Simulation summary

formula	space group	system	functional	remark	result
Ge₅S₅Se	P1, triclinic	-	DFT-r2SCAN	doubtful: it includes the strain energy of another functional's geometry	formation energy -0.16 eV per atom
Na₂Se₃Zr (010)	C2/m, monoclinic	17.9 Å thick film	DFT-r2SCAN	-	theoretical band gap 1.35 eV
TiTa2Nb2	C2/m	(110) surface, 4.3 Å film	DFT-HSE06	-	work function 4.03 eV
Ca3N	P63/mcm	C substituting for N, 1 in 6	DFT (LDA)	-	density of states within about 0.4 eV of the Fermi level 0.581 states/eV per atom
Al₂FeMn	Fm-3m, cubic	-	WC	-	density of states within about 0.2 eV of the Fermi level 1.152 states/eV per atom; mean Fermi velocity 2.207 10⁵ m/s; spin polarisation near the Fermi level -83.55 %; largest spin moment on one atom 2.089 μB
ScCu9Ga2	C2/m	-	DFT-r2SCAN	-	density of states within about 0.4 eV of the Fermi level 0.447 states/eV per atom
Al₇Ba₂Ge	P-4m2, tetragonal	Sn at the Al position (site 3 of 5), substitution level 1/28	DFT-r2SCAN	-	lattice constant a 4.656 Å; lattice constant c 11.01 Å; mean distance from the doped site to its 4 nearest neighbours 2.762 Å; change in volume per atom 0.962 %
Br₆LiRb₂Rh (11-20)	P-3m1, trigonal	7.3 Å thick film	HISS	-	electron affinity 3.52 eV